Crystal, Space group, System, Method, Remark, Density of states within about 0.4 eV of the Fermi energy [states/eV per atom]
PdAu, R-3m, under +0.8% of biaxial strain in the (0001) plane ({111} on the underlying cubic axes), GGA-PBE, doubtful, 0.677
GePd₂Pt₂Si₃, Pm, "substitutional Ga impurity at the Si site (site 2 of 3), 16.7% Ga", LDA+SOC, -, 0.257
alpha-CTa2, P-3m1, "neutral C vacancy, 27-atom cell", r²SCAN, -, 0.420
titanium molybdenum silicide (Ti₃MoSi₄), Pm, "substitutional Sn impurity at the Si site (site 4 of 4), 25% Sn", GGA-PBEsol, -, 0.641
barium platinum antimonide (BaPtSb), P-6m2, "substitutional Bi impurity at the Sb site, 1 in 8", revPBE, doubtful, 0.549
layered LiTiO2, R-3m, "neutral Li vacancy, 28-atom cell", GGA-PBEsol, -, 0.409
Ge2SbGaTe5, P3m1, "neutral Ge-on-Sb antisite, 36-atom cell", DFT-LDA, -, 0.373
ordered Hf₀.₂₅Zr₀.₇₅N, P-6m2, -, GGA-PBE, -, 0.273